Si₃C (space group P4̄m2), neutral vacancy on the C sublattice (V_{C}), 32-atom host supercell
functional: BLYP
density of states within about 0.4 eV of the Fermi level: 0.188 states/eV per atom

TaMoS₂Se₂ (space group P6̄m2)
functional: DFT-LDA
density of states within about 0.4 eV of the Fermi level: 0.439 states/eV per atom

BeTa₃Ga (space group C2/m)
functional: DFT (PBEsol)
density of states within about 0.4 eV of the Fermi level: 0.517 states/eV per atom

Ti2SiGe (space group Pmmm)
functional: DFT (PBE)
density of states within about 0.4 eV of the Fermi level: 0.631 states/eV per atom

KSnO3 (space group P4mm), Pb substituting for Sn, 12.5% Pb
functional: DFT (PBEsol)
remark: doubtful
density of states within about 0.4 eV of the Fermi level: 0.740 states/eV per atom

Fe₃Co₄Ni₅ (space group Pmmm)
functional: RPBE
density of states within about 0.4 eV of the Fermi level: 0.841 states/eV per atom
spin polarisation near the Fermi level: -58.76 %
largest spin moment on one atom: 2.753 μB

CaCu5 (space group P6/mmm), neutral Cu vacancy (8-fold site), 36-atom cell
functional: DFT (PBEsol)
density of states within about 0.4 eV of the Fermi level: 0.405 states/eV per atom

WC-type molybdenum monocarbide, W substitutional on Mo (W_{Mo}), substituted fraction x = 1/18
functional: vdW-DF
density of states within about 0.4 eV of the Fermi level: 0.220 states/eV per atom

Ti₄C₃N (space group R3̄m), Cl substitutional on N (Cl_{N}), substituted fraction x = 1/4
functional: DFT (PBE)
density of states within about 0.4 eV of the Fermi level: 0.274 states/eV per atom

Hf₆C₅ (space group C2/m), Cl substitutional on C (Cl_{C}) (site 1 of 3), with 6.67% chlorine
functional: DFT (PBE)
density of states within about 0.4 eV of the Fermi level: 0.267 states/eV per atom

Ca₂Pd₃Ge (space group R3̄m)
functional: DFT (PBE)
density of states within about 0.4 eV of the Fermi level: 0.361 states/eV per atom

TaSnS₂Se₂ (space group P3m1)
functional: DFT-LDA
density of states within about 0.4 eV of the Fermi level: 0.318 states/eV per atom

NbMoCN (space group R3m), W substitutional on Mo (W_{Mo}), substituted fraction x = 1/7
functional: DFT-LDA
density of states within about 0.4 eV of the Fermi level: 0.383 states/eV per atom

NaCl-type gallium(II) telluride
functional: PBE+D3
density of states within about 0.4 eV of the Fermi level: 0.351 states/eV per atom

ordered Sn₀.₂₅Ge₀.₆₂₅Si₀.₁₂₅ (space group R3m)
functional: r2SCAN+SOC
density of states within about 0.4 eV of the Fermi level: 0.053 states/eV per atom

A15 Nb₃Rh, neutral Rh antisite on the Nb site (Rh_{Nb}), 32-atom host supercell
functional: DFT (PBE)
density of states within about 0.4 eV of the Fermi level: 0.953 states/eV per atom

TaWMo₂Si₈ (space group Pmmm), In substitutional on Si (In_{Si}) (next to 4 Mo, 5 Si and 1 Ta), with 6.25% indium
functional: DFT (PBEsol)
density of states within about 0.4 eV of the Fermi level: 0.257 states/eV per atom

molybdenum (Mo) (space group Im3̄m), substitutional Fe atom (Fe_{Mo}), with 12.5% iron
functional: DFT (PBE)
density of states within about 0.4 eV of the Fermi level: 0.772 states/eV per atom
spin polarisation near the Fermi level: 8.36 %
net spin moment of the cell: 2.042 μB
largest spin moment on one atom: 2.152 μB

TiPtSe2Te2, Sb substituting for Te (next to 3 Ti) in a sheet, 1 in 8
functional: DFT (PBEsol)
density of states within about 0.4 eV of the Fermi level: 0.394 states/eV per atom

Hf₂ZrCN₂ (space group I4/mmm)
functional: DFT (PBEsol)
density of states within about 0.4 eV of the Fermi level: 0.230 states/eV per atom

MoRuN₂ (space group P6₃/mmc), neutral vacancy on the Ru sublattice (V_{Ru}), 32-atom host supercell
functional: DFT (PBEsol)
density of states within about 0.4 eV of the Fermi level: 0.620 states/eV per atom

WVS3Se (space group P3m1), Bi substituting for Se, 1 in 4
functional: r2SCAN+rVV10
remark: doubtful
density of states within about 0.4 eV of the Fermi level: 0.392 states/eV per atom
spin polarisation near the Fermi level: -25.68 %
net spin moment of the cell: 2.255 μB

CuPdSn8 (space group C222)
functional: DFT (r2SCAN)
density of states within about 0.4 eV of the Fermi level: 0.381 states/eV per atom
energy of mixing from CuSn4 and PdSn4 in the Ccce structure: -0.684 meV/atom

ordered Si₀.₈₇₅Ge₀.₁₂₅ (space group R3), Sb substitutional on Ge (Sb_{Ge}), substituted fraction x = 1/4
functional: DFT (PBEsol)
density of states within about 0.4 eV of the Fermi level: 0.188 states/eV per atom